At the r2SCAN ΔSCF on r2SCAN+rVV10 geometries level, a C atom (in C4H12NSi; bonded to 3 H and N; one of 2 alike) of the adsorbed product of the step O-H* + SiMe2(NMe2)2 → O-SiMe2(NMe2)* + HNMe2 on α-cristobalite SiO$_{2}$(101) slab with single (Q3) silanols at a coverage of 4.9 nm⁻² (0.61 nm⁻² coverage) (remark: not checked against measurements; the product may have lower forms) shows a core-level C 1s binding-energy shift (relative to C bonded to 3 H and N in gaseous SiMe2(NMe2)2) of 0.22 eV.
According to PBEsol ΔSCF on r2SCAN+rVV10 geometries, a C atom (in C2H6AlO; bonded to 3 H and Al) of the adsorbed product of the step O-AlMe2* + H2O2 → O-AlMe(OMe)* + H2O (earlier: AlMe3 monomer binds at O-H and loses Me as CH4) on hydroxylated α-Al$_{2}$O$_{3}$(0001) surface with 15.3 bridging OH groups per nm² (0.73 nm⁻² coverage) (remark: not checked against measurements; the product may have lower forms) has a core-level C 1s binding-energy shift (relative to C bonded to 3 H and Al in gaseous AlMe3) of -1.68 eV.
At the r2SCAN ΔSCF on r2SCAN+rVV10 geometries level, a C atom (bonded to 3 H and C) of intact adsorbed butanal on ($\bar{1}$11)-oriented monoclinic ZrO$_{2}$ after surface hydroxylation (4.5 × 10¹⁴ OH/cm² in bridging sites) (0.75 nm⁻² coverage) (remark: not checked against measurements; a bond of the surface opens) shows a core-level C 1s binding-energy shift (relative to C bonded to 3 H and C in gaseous butanal) of -0.84 eV, an initial-state part of the C 1s shift (relative to C bonded to 3 H and C in gaseous butanal) of -0.01 eV and a final-state (screening) part of the C 1s shift (relative to C bonded to 3 H and C in gaseous butanal) of -0.83 eV.
According to PBEsol ΔSCF on r2SCAN+rVV10 geometries, a C atom (in C5H5Mg; bonded to H, 2 C and Mg; one of 5 alike) of the adsorbed product of the step MgCp2 → Mg(C5H5)* + C5H5* on bare Ge(100) in the p(2×2) buckled-dimer reconstruction (0.78 nm⁻² coverage) (remark: not checked against measurements; the product may have lower forms) has a core-level C 1s binding-energy shift (relative to C bonded to H, 2 C and Mg in gaseous MgCp2) of -1.06 eV.
According to RPBE ΔSCF on r2SCAN+rVV10 geometries, a C atom (in C6H18N3Si; bonded to 3 H and N; 4.7 Å above the adsorbate-free surface's top heavy atom; one of 5 alike) of reacted SiH(NMe2)3 (split into C6H18N3Si (on Pd) and H (on Pd)) on bare Pd(111) (coverage 0.95 per nm²) (remark: not checked against measurements; other products may be lower; the hole is probably overscreened in this small cell; a charge-transfer final state, so the main line may lie higher) has a core-level C 1s binding-energy shift (relative to C bonded to 3 H and N in gaseous SiH(NMe2)3, after adding the adsorbate-free surface's work function) of 0.11 eV.
According to r2SCAN ΔSCF on r2SCAN+rVV10 geometries, a C atom (in C2H5S; bonded to 3 H and C) of reacted EtSH (split into C2H5S (on Y) and H (on O)) on clean Y$_{2}$O$_{3}$(111) (bixbyite, space group Ia-3) (0.52 nm⁻² coverage) (remark: not checked against measurements; other products may be lower) has a core-level C 1s binding-energy shift (relative to C bonded to 3 H and C in gaseous EtSH) of -1.13 eV, an initial-state part of the C 1s shift (relative to C bonded to 3 H and C in gaseous EtSH) of -0.05 eV and a final-state (screening) part of the C 1s shift (relative to C bonded to 3 H and C in gaseous EtSH) of -1.08 eV.
According to PBEsol ΔSCF on r2SCAN+rVV10 geometries, a C atom (bonded to 2 O and C) of intact adsorbed acetic acid on (001)-oriented monoclinic HfO$_{2}$ after surface hydroxylation (7.6 × 10¹⁴ OH/cm² in bridging sites) (0.95 nm⁻² coverage) (remark: not checked against measurements; at best metastable, as a reacted form is lower; less sure, as electrons probably drifted into a level that the hole pulls down) has a core-level C 1s binding-energy shift (relative to C bonded to 2 O and C in gaseous AcOH) of -0.78 eV.
According to r2SCAN ΔSCF on r2SCAN+rVV10 geometries, a C atom (bonded to H and 2 C, and to Ir of the surface; C-C 1.44 to 1.48 Å, C-surface Ir 2.23 Å) of intact adsorbed RuCp2 on clean Ir(111) (0.98 nm⁻² coverage) (remark: not checked against measurements; partly dissociated, with a bond stretched by over 18%; at best metastable, as a reacted form is lower) has a core-level C 1s binding-energy shift (relative to C bonded to H, 2 C and Ru in gaseous RuCp2, after adding the adsorbate-free surface's work function) of -0.34 eV, an initial-state part of the C 1s shift (relative to C bonded to H, 2 C and Ru in gaseous RuCp2, after adding the adsorbate-free surface's work function) of 2.26 eV and a final-state (screening) part of the C 1s shift (relative to C bonded to H, 2 C and Ru in gaseous RuCp2, after adding the adsorbate-free surface's work function) of -2.60 eV.